Simulation summary

Calculations on an As_Si-Vac_Si pair in diamond cubic elemental silicon in Fd-3m (charge 0, spin 1/2, about Cs symmetry, nucleus: Si with 3 Si at 2.34 Å, with the most spin) with HSE06 (remark: the isotropic part lacks core polarization) yield a smallest-magnitude principal value of the ²⁹Si hyperfine tensor of -256 MHz, a ²⁹Si principal hyperfine coupling constant (intermediate in magnitude) of -257 MHz and a silicon-29 hyperfine interaction along the principal axis of strongest coupling of -428 MHz.
With HSE06, we obtain for a B_Si-P_Si pair in beta-trisilicon tetranitride (charge +1, spin 1/2, about C1 symmetry, nucleus: Si with 4 N at 1.71 to 1.82 Å, 1.82 Å from the atom with the most spin) (remark: the isotropic part lacks core polarization) a smallest-magnitude principal value of the ²⁹Si hyperfine tensor of 25.4 MHz, a ²⁹Si principal hyperfine coupling constant (intermediate in magnitude) of 25.9 MHz and a silicon-29 hyperfine interaction along the principal axis of strongest coupling of 26.5 MHz.
Calculations on the Vac_Si defect in alpha-quartz silicon(IV) oxide (charge -3, spin 1/2, about C1 symmetry, nucleus: Si with 4 O at 1.61 to 1.64 Å, 1.61 Å from the atom with the most spin) with HSE06 (remark: HSE06, which gave the structure, may spread the hole too far; the isotropic part lacks core polarization) yield a smallest-magnitude principal value of the ²⁹Si hyperfine tensor of 34.0 MHz, a ²⁹Si principal hyperfine coupling constant (intermediate in magnitude) of 38.5 MHz and a silicon-29 hyperfine interaction along the principal axis of strongest coupling of 40.3 MHz.
With HSE06, we obtain for the O_C defect in 4H-carborundum in P6_3mc (4H polytype, charge +1, spin 1/2, on the hexagonal site of C, about Cs symmetry, nucleus: Si with 4 C at 1.88 to 1.89 Å, 3.09 Å from the atom with the most spin, mean of 2 alike) (remark: the isotropic part lacks core polarization) a smallest-magnitude principal value of the ²⁹Si hyperfine tensor of -29.2 MHz, a ²⁹Si principal hyperfine coupling constant (intermediate in magnitude) of -29.8 MHz and a silicon-29 hyperfine interaction along the principal axis of strongest coupling of -33.1 MHz.
Calculations on a Vac_Ge-F_i pair in zinc-blende Si0.5Ge0.5 in F-43m (an ordered alloy, charge -2, spin 1/2, about Cs symmetry, nucleus: Si with 4 Ge at 2.40 Å, 6.13 Å from the atom with the most spin, mean of 2 alike) with HSE06 (remark: the isotropic part lacks core polarization) yield a smallest-magnitude principal value of the ²⁹Si hyperfine tensor of -9.78 MHz, a ²⁹Si principal hyperfine coupling constant (intermediate in magnitude) of -10.2 MHz and a silicon-29 hyperfine interaction along the principal axis of strongest coupling of -13.6 MHz.